tetragonal MnKRbCl5 [P4/mmm] was studied in r2SCAN+U, where its ρ_calc equals 2.48 g/cm^3 and its energy above the convex hull of competing phases equals 17 meV/atom.
Within r2SCAN, tetragonal Co4Fe3Si [I4/mmm] is found to have a ρ_calc of 7.97 g/cm^3, an energy above the convex hull of competing phases of 14 meV/atom, a cohesive energy per atom of 5.00 eV atom⁻¹ and a DOS at the Fermi level of 0.23 per eV per atom.
monoclinic Li3Si [C2/m] was studied in PBE, where its ρ_calc equals 1.18 g/cm^3, its energy above the convex hull of competing phases equals 86 meV/atom, its cohesive energy per atom equals 2.52 eV atom⁻¹ and its DOS at the Fermi level equals 0.27 per eV per atom.
trigonal Pt7Yb2Rb2 [P-3m1] was studied in r2SCAN, where its ρ_calc equals 12.34 g/cm^3, its cohesive energy per atom equals 4.82 eV atom⁻¹ and its DOS at the Fermi level equals 1.29 per eV per atom.
orthorhombic TaHf2LaN5 [Cmcm] was studied in PBE, where its ρ_calc equals 10.67 g/cm^3, its energy above the convex hull of competing phases equals -1 meV/atom, its cohesive energy per atom equals 7.21 eV atom⁻¹ and its DOS at the Fermi level equals 0.09 per eV per atom.
Zr3Zn [Pm-3m] was studied in PBE, where its ρ_calc equals 6.83 g/cm^3, its energy above the convex hull of competing phases equals 7 meV/atom, its cohesive energy per atom equals 5.06 eV atom⁻¹ and its DOS at the Fermi level equals 0.80 per eV per atom.
Within r2SCAN, tetragonal BiNi2U2 [P4/mbm] is found to have a ρ_calc of 12.96 g/cm^3, an energy above the convex hull of competing phases of 145 meV/atom, a cohesive energy per atom of 4.69 eV atom⁻¹ and a DOS at the Fermi level of 0.76 per eV per atom.
cubic Fe2Ca2O7 [Fd-3m] was studied in r2SCAN+U, where its ρ_calc equals 4.13 g/cm^3, its energy above the convex hull of competing phases equals 145 meV/atom and its DOS at the Fermi level equals 0.13 per eV per atom.
Within r2SCAN, GdAl3 [Pm-3m] is found to have a ρ_calc of 5.12 g/cm^3, an energy above the convex hull of competing phases of 31 meV/atom, a cohesive energy per atom of 4.12 eV atom⁻¹ and a DOS at the Fermi level of 0.27 per eV per atom. As measured, GdAl3 (P63/mmc) has a density of 4.979 g/cm³ (X-ray density).
Within PBE, tetragonal CuRhRuZr6 [I4cm] is found to have a ρ_calc of 7.66 g/cm^3, an energy above the convex hull of competing phases of 18 meV/atom, a cohesive energy per atom of 6.27 eV atom⁻¹ and a DOS at the Fermi level of 1.26 per eV per atom.
Within r2SCAN+rVV10, monoclinic TiKPSe5 [C2/m] is found to have a ρ_calc of 3.87 g/cm^3, an energy above the convex hull of competing phases of -8 meV/atom and a cohesive energy per atom of 3.75 eV atom⁻¹.
monoclinic Ag2S (silver sulfide) [C2/c] was studied in r2SCAN+D4, where its ρ_calc equals 7.22 g/cm^3 and its DOS at the Fermi level equals 0.024 per eV per atom. In experiments on Ag2S (α, monoclinic, P21/c), the density is 7.234 g/cm³ (pycnometric).
AuSbTe [C2/m] was studied in r2SCAN, where its ρ_calc equals 9.34 g/cm^3, its cohesive energy per atom equals 2.85 eV atom⁻¹ and its DOS at the Fermi level equals 0.29 per eV per atom.
LiPbAlF6 [P6322] was studied in r2SCAN, where its ρ_calc equals 5.05 g/cm^3, its energy above the convex hull of competing phases equals 3 meV/atom and its cohesive energy per atom equals 4.77 eV atom⁻¹.
CoPtTe4 [C2/m] was studied in r2SCAN+rVV10, where its ρ_calc equals 8.90 g/cm^3, its energy above the convex hull of competing phases equals 9 meV/atom, its cohesive energy per atom equals 3.83 eV atom⁻¹ and its DOS at the Fermi level equals 0.28 per eV per atom.
Within r2SCAN, orthorhombic OsSrO3 [Pnma] is found to have a ρ_calc of 8.78 g/cm^3, an energy above the convex hull of competing phases of 68 meV/atom, a cohesive energy per atom of 5.62 eV atom⁻¹ and a DOS at the Fermi level of 0.22 per eV per atom.